DFT results

Calculations on Cl adatom on Rh(111) precovered with 6.0 Cl atoms per nm² (1.01 nm² cell) with rev-vdW-DF2 yield a Bader charge on the adsorbate (net) of -0.36 e, a Δφ on adsorption of 0.20 eV and a highest harmonic wavenumber of the adsorbate of 248 cm^-1.